Relaxed structures from a DFT study of SiHI2 adsorbed on Si-terminated C54-TiSi2(111) precovered with 15.4 F per nm²

They can include metastable forms and reference structures, such as a clean host or a free molecule. Learned potentials proposed many of the starting structures, and made any amorphous part.

A slab (F21HI2Si49Ti24), relaxed in rev-vdW-DF2 with the first 30 atoms held:
97
Lattice="11.8869 0 0 -3.2621 11.4608 0 0 0 25" pbc="T T F"
Si 0.07 2.651 6
Si 6.014 2.651 6
Si 2.945 6.471 6
Si 8.889 6.471 6
Si -0.123 10.292 6
Si 5.82 10.292 6
Si 3.042 1.896 6.934
Si 8.986 1.896 6.934
Si -0.026 5.716 6.934
Si 5.917 5.716 6.934
Si 2.849 9.536 6.934
Si 8.792 9.536 6.934
Ti 5.072 0.384 7.256
Ti 11.016 0.384 7.256
Ti 2.004 4.204 7.256
Ti 7.947 4.204 7.256
Ti -1.065 8.024 7.256
Ti 4.879 8.024 7.256
Ti -0.968 3.448 8.19
Ti 4.975 3.448 8.19
Ti 1.907 7.269 8.19
Ti 7.85 7.269 8.19
Ti -1.162 11.089 8.19
Ti 4.782 11.089 8.19
Si 1.062 1.936 8.512
Si 7.005 1.936 8.512
Si 3.937 5.757 8.512
Si 9.88 5.757 8.512
Si 0.868 9.577 8.512
Si 6.812 9.577 8.512
Si 4.005 1.176 9.418
Si 9.965 1.197 9.416
Si 0.951 5.025 9.421
Si 6.852 4.965 9.414
Si -2.095 8.84 9.44
Si 3.761 8.865 9.405
Si 2.876 3.429 9.641
Si 5.687 7.356 9.597
Si 8.84 3.47 9.711
Si -0.135 7.244 9.677
Si 2.704 11.123 9.691
Si 8.638 11.071 9.706
Si 5.978 2.643 10.744
Si 2.877 6.48 10.668
Si 8.925 6.556 10.693
Si -0.162 10.306 10.697
Si 5.804 10.307 10.729
Si -0.021 2.661 10.756
Ti 1.968 1.121 10.946
Ti 7.983 1.157 11.006
Ti 4.835 4.899 10.989
Ti -1.071 4.976 10.975
Ti 1.813 8.765 10.979
Ti 7.818 8.834 11.066
Si 6.75 6.498 11.582
Si 3.83 2.633 11.85
Ti 1.89 4.189 11.867
Ti -1.054 8.021 11.898
Ti 4.7 7.97 11.935
Si 3.741 10.368 11.902
Ti 4.896 0.303 11.97
Ti 10.861 0.329 11.969
Ti 7.76 4.189 11.969
Si 9.877 2.745 12.124
Si 0.896 6.453 12.089
Si -2.059 10.394 12.195
F 7.687 8.696 13.194
Si 1.436 1.664 13.349
Si 7.295 1.545 13.404
Si 10.159 5.572 13.372
F 5.015 4.922 13.457
F 3.732 6.982 13.529
Si 3.38 5.317 13.629
F 0.7 10.847 13.647
F 7.102 3.197 13.746
F 1.149 3.315 13.681
F -1.92 7.236 13.675
F 6.928 10.817 13.742
F -0.097 1.195 13.809
F 5.692 1.18 13.798
F 9.932 2.84 13.778
F 8.551 5.234 13.757
Si 0.383 9.172 13.776
F 5.481 8.571 13.89
F 1.957 8.767 13.934
F -2.135 10.385 13.864
Si 6.775 9.363 14.557
F 7.989 1.028 14.743
F 2.299 1.352 14.658
F -0.95 5.2 14.719
F -0.14 9.043 15.278
F 7.807 8.616 15.504
F 5.905 10.038 15.721
Si 3.023 5.03 15.977
H 1.633 4.606 16.301
I 4.59 3.282 16.693
I 3.473 7.193 17.041

A slab (F21HI2Si49Ti24), relaxed in rev-vdW-DF2 with the first 30 atoms held:
97
Lattice="11.8869 0 0 -3.2621 11.4608 0 0 0 25" pbc="T T F"
Si 0.07 2.651 6
Si 6.014 2.651 6
Si 2.945 6.471 6
Si 8.889 6.471 6
Si -0.123 10.292 6
Si 5.82 10.292 6
Si 3.042 1.896 6.934
Si 8.986 1.896 6.934
Si -0.026 5.716 6.934
Si 5.917 5.716 6.934
Si 2.849 9.536 6.934
Si 8.792 9.536 6.934
Ti 5.072 0.384 7.256
Ti 11.016 0.384 7.256
Ti 2.004 4.204 7.256
Ti 7.947 4.204 7.256
Ti -1.065 8.024 7.256
Ti 4.879 8.024 7.256
Ti -0.968 3.448 8.19
Ti 4.975 3.448 8.19
Ti 1.907 7.269 8.19
Ti 7.85 7.269 8.19
Ti -1.162 11.089 8.19
Ti 4.782 11.089 8.19
Si 1.062 1.936 8.512
Si 7.005 1.936 8.512
Si 3.937 5.757 8.512
Si 9.88 5.757 8.512
Si 0.868 9.577 8.512
Si 6.812 9.577 8.512
Si 4.008 1.196 9.418
Si 9.953 1.177 9.424
Si 6.847 4.939 9.409
Si 0.957 5.02 9.416
Si -2.096 8.85 9.431
Si 3.771 8.881 9.388
Si 5.659 7.368 9.578
Si 2.89 3.427 9.666
Si 8.844 3.465 9.71
Si -0.136 7.24 9.667
Si 2.706 11.13 9.69
Si 8.64 11.078 9.72
Si 2.876 6.501 10.647
Si -0.183 10.331 10.63
Si 8.967 6.569 10.673
Si -0.018 2.654 10.759
Si 5.957 2.651 10.759
Si 5.742 10.27 10.779
Ti 1.812 8.806 10.944
Ti 1.984 1.135 10.97
Ti 7.965 1.147 11.017
Ti 4.825 4.927 11.009
Ti -1.055 4.971 10.977
Ti 7.834 8.844 11.057
Si 6.783 6.495 11.486
Ti 4.888 0.33 11.936
Si 3.822 2.681 11.938
Ti 1.869 4.207 11.876
Ti -1.071 8.029 11.88
Ti 10.841 0.285 11.984
Ti 7.773 4.206 11.961
Si 0.912 6.483 12.05
Ti 4.711 7.911 11.957
Si 9.866 2.716 12.1
Si 3.718 10.327 12.103
Si -1.992 10.407 12.269
F 7.821 8.632 13.149
Si 0.67 9.358 13.222
Si 7.319 1.587 13.426
Si 1.385 1.682 13.368
F 4.935 5.197 13.417
Si 10.198 5.569 13.386
F 3.501 7.162 13.549
Si 3.27 5.462 13.638
F 0.622 11.003 13.644
F 1.083 3.332 13.683
F 7.065 3.252 13.714
F 8.571 5.295 13.741
F -1.785 7.247 13.699
F 3.999 10.107 13.72
F 6.92 10.673 13.75
F -0.155 1.179 13.8
F 5.735 1.165 13.804
F 9.914 2.883 13.751
F 5.715 8.175 13.921
F -2.128 10.393 13.928
Si 6.871 9.193 14.544
F 1.23 8.809 14.627
F 2.209 1.384 14.703
F -0.944 5.172 14.744
F 8.035 1.173 14.787
F 8 8.57 15.468
F 5.947 9.776 15.711
Si 3.016 5.121 15.988
H 1.631 4.719 16.36
I 4.564 3.294 16.534
I 3.611 7.213 17.107

A slab (F21Si48Ti24), relaxed in rev-vdW-DF2 with the first 30 atoms held:
93
Lattice="11.8869 0 0 -3.2621 11.4608 0 0 0 25" pbc="T T F"
Si 0.07 2.651 6
Si 6.014 2.651 6
Si 2.945 6.471 6
Si 8.889 6.471 6
Si -0.123 10.292 6
Si 5.82 10.292 6
Si 3.042 1.896 6.934
Si 8.986 1.896 6.934
Si -0.026 5.716 6.934
Si 5.917 5.716 6.934
Si 2.849 9.536 6.934
Si 8.792 9.536 6.934
Ti 5.072 0.384 7.256
Ti 11.016 0.384 7.256
Ti 2.004 4.204 7.256
Ti 7.947 4.204 7.256
Ti -1.065 8.024 7.256
Ti 4.879 8.024 7.256
Ti -0.968 3.448 8.19
Ti 4.975 3.448 8.19
Ti 1.907 7.269 8.19
Ti 7.85 7.269 8.19
Ti -1.162 11.089 8.19
Ti 4.782 11.089 8.19
Si 1.062 1.936 8.512
Si 7.005 1.936 8.512
Si 3.937 5.757 8.512
Si 9.88 5.757 8.512
Si 0.868 9.577 8.512
Si 6.812 9.577 8.512
Si 4.001 1.166 9.409
Si 9.968 1.194 9.421
Si 0.94 5.023 9.414
Si 6.87 5.012 9.411
Si 3.787 8.861 9.415
Si -2.108 8.834 9.454
Si 2.862 3.435 9.62
Si 5.729 7.33 9.63
Si 8.843 3.465 9.712
Si -0.143 7.247 9.675
Si 2.709 11.118 9.691
Si 8.643 11.072 9.713
Si 2.868 6.511 10.626
Si 6.009 2.661 10.721
Si 8.865 6.519 10.713
Si -0.165 10.303 10.691
Si 5.799 10.304 10.739
Si -0.009 2.667 10.771
Ti 4.81 4.914 10.937
Ti 1.983 1.129 10.955
Ti 7.987 1.165 11.02
Ti -1.066 4.981 10.99
Ti 1.815 8.774 10.974
Ti 7.799 8.812 11.101
Si 6.674 6.448 11.727
Si 3.876 2.638 11.771
Ti 1.907 4.194 11.86
Ti -1.052 8.015 11.899
Si 3.726 10.38 11.915
Ti 4.889 0.304 11.967
Ti 10.878 0.341 11.972
Ti 7.761 4.186 11.965
Ti 4.7 7.978 11.95
Si 9.886 2.746 12.139
Si 0.923 6.465 12.088
Si -2.05 10.389 12.203
F 7.693 8.746 13.21
Si 3.54 5.494 13.251
Si 7.255 1.585 13.41
Si 1.499 1.675 13.379
Si 10.166 5.569 13.389
F 3.715 7.113 13.639
F 0.69 10.855 13.637
F 7.036 3.238 13.747
F 1.294 3.34 13.699
F -1.92 7.234 13.68
F 5.65 1.214 13.789
F -0.05 1.262 13.817
F 9.924 2.838 13.793
F 8.567 5.218 13.777
Si 0.355 9.187 13.8
F 6.961 10.877 13.756
F 5.483 8.671 13.903
F -2.159 10.424 13.868
F 1.911 8.776 14.032
F 4.146 4.887 14.611
Si 6.786 9.428 14.581
F 7.951 1.072 14.746
F 2.361 1.338 14.678
F -0.926 5.199 14.723
F -0.233 9.09 15.278
F 7.799 8.642 15.515
F 5.943 10.126 15.746
